Computed values

HSE06 gives an O atom (bonded to 3 Hf at 2.02 to 2.18 Å; 3.6 Å from the defect's centre; 3.0 Å into the amorphous HfO2 from the interface) at an O vacancy (charge 0; 0.9 Å into the amorphous HfO2 from the interface) in a stack of HfO2 film on the Si(001) substrate (remark: one small model of the interface) a q_IAO(O) in the ground state of -0.76 e.
HSE06 gives an O atom (bonded to 1 H at 0.97 Å, 1 Zn at 2.21 Å and 2 In at 2.25 to 2.27 Å; bonded to the added H; 1.8 Å into the amorphous InGaZnO4 from the interface) at an O vacancy with added H (charge +2; spin moment 1 μB; 1.4 Å into the amorphous InGaZnO4 from the interface) in a stack of amorphous SiO2/amorphous InGaZnO4 heterostructure (remark: one small model of the interface; includes a wider rearrangement of the stack; atoms move off their sites; the passivant doesn't stay bonded at the defect) a q_IAO(O) in the ground state of -0.83 e.
HSE06 predicts that an O atom (bonded to 2 Si at 1.61 to 1.65 Å with an angle of 137°; 2.3 Å from the defect's centre; 0.3 Å into the amorphous SiO2 from the interface) at an O vacancy with added H (charge -1; 1.1 Å into the Si from the interface) in a stack of SiO2 on Si(001) (model 2) (remark: one small model of the interface; the passivant doesn't stay bonded at the defect) has a q_IAO(O) in the ground state of -0.90 e.
HSE06 predicts that an O atom (bonded to 2 Al at 1.69 to 1.71 Å with an angle of 157°; 1.9 Å into the amorphous Al2O3 from the interface) in a stack of Al2O3/GaAs(001) stack (Ga-terminated substrate) (remark: one small model of the interface) has a q_IAO(O) in the ground state of -0.95 e.
HSE06 predicts that an O atom (bonded to 2 Si at 1.65 to 1.66 Å with an angle of 139°; 2.6 Å from the defect's centre; 2.9 Å into the amorphous SiO2 from the Si/SiO2 interface at the channel's upper face) at an O vacancy (charge 0; 2.2 Å into the amorphous SiO2 from the Si/SiO2 interface at the channel's upper face) in a stack of HfO2/SiO2 on Si(001) (remark: one small model of the interface) has a q_IAO(O) in the ground state of -0.91 e.
HSE06 gives an O atom (bonded to 1 Si at 1.63 Å, 1 Hf at 2.17 Å and 1 Zr at 2.18 Å; 0.1 Å into the amorphous SiO2 from the interface) in a stack of orthorhombic-phase (100) Hf0.5Zr0.5O2 on top of a-SiO2 (remark: one small model of the interface; the alloy is an ordered stand-in) a q_IAO(O) in the ground state of -0.86 e.
HSE06 gives an O atom (bonded to 2 Zn at 1.94 to 2.00 Å and 2 In at 2.21 to 2.25 Å; 1.4 Å into the amorphous InGaZn4O7 from the interface) in a stack of amorphous Al2O3 on amorphous InGaZn4O7 (remark: one small model of the interface) a q_IAO(O) in the ground state of -1.11 e.
HSE06 gives an O atom (bonded to 3 Sn at 1.98 to 2.05 Å; 0.9 Å into the rutile SnO2 from the interface) in a stack of amorphous SiO2 on rutile SnO2(101) (remark: one small model of the interface) a q_IAO(O) in the ground state of -0.89 e.
HSE06 gives an O atom (bonded to 3 Al at 1.75 to 1.98 Å; 2.6 Å from the defect's centre; 5.8 Å into the amorphous Al2O3 from the interface) at an O vacancy (charge 0; 4.5 Å into the amorphous Al2O3 from the interface) in a stack of Al2O3/In0.5Ga0.5As(001) with the substrate ending in a cation plane (remark: one small model of the interface; the alloy is an ordered stand-in) a q_IAO(O) in the ground state of -0.90 e.
HSE06 gives an O atom (bonded to 3 Ga at 1.86 to 2.02 Å and 1 Zn at 2.12 Å; 6.3 Å into the amorphous InGa3Zn2O8 from the interface) in a stack of amorphous HfO2/amorphous InGa3Zn2O8 heterostructure (remark: one small model of the interface) a q_IAO(O) in the ground state of -0.85 e.
HSE06 predicts that an O atom (bonded to 1 Si at 1.69 Å and 2 Al at 1.83 to 1.90 Å; 1.0 Å into the amorphous Al2O3 from the interface) in a stack of Al2O3 on Si(001) (remark: one small model of the interface) has a q_IAO(O) in the ground state of -0.87 e.
HSE06 predicts that an O atom (bonded to 2 Al at 1.77 to 1.90 Å and 1 In at 2.11 Å; 1.6 Å from the defect's centre; 0.7 Å into the amorphous Al2O3 from the interface) at an O vacancy (charge +2; 1.2 Å into the amorphous Al2O3 from the interface) in a stack of amorphous Al2O3 on bixbyite In2O3(001) (remark: one small model of the interface) has a q_IAO(O) in the ground state of -0.87 e.
HSE06 gives an O atom (bonded to 2 Si at 1.77 to 1.79 Å and 1 Al at 1.91 Å; 4.6 Å from the defect's centre; 0.4 Å into the amorphous Al2O3 from the interface) at an O vacancy (charge +2; 0.6 Å into the amorphous Al2O3 from the interface) in a stack of amorphous Al2O3/amorphous SiO2 heterostructure (remark: one small model of the interface) a q_IAO(O) in the ground state of -0.85 e.
HSE06 predicts that an O atom (bonded to 2 Al at 1.87 to 1.92 Å and 2 Hf at 2.17 to 2.21 Å; 0.4 Å into the orthorhombic HfO2 from the interface) in a stack of orthorhombic-phase (100) HfO2 on top of a-Al2O3 (remark: one small model of the interface) has a q_IAO(O) in the ground state of -0.82 e.
HSE06 predicts that an O atom (bonded to 3 Zr at 2.08 to 2.25 Å; 5.2 Å from the defect's centre; 4.4 Å into the amorphous ZrO2 from the interface) at an O vacancy (charge +2; 1.7 Å into the amorphous ZrO2 from the interface) in a stack of amorphous ZrO2/amorphous Al2O3 heterostructure (remark: one small model of the interface; includes a wider rearrangement of the stack) has a q_IAO(O) in the ground state of -0.83 e.
HSE06 on HSE06+D3(BJ) geometries gives an O atom (bonded to 3 Hf at 2.08 to 2.13 Å; 1.5 Å into the amorphous HfO2 from the interface) in a stack of amorphous HfO2 on monolayer WSe2 (remark: one small model of the interface) a q_IAO(O) in the ground state of -0.78 e.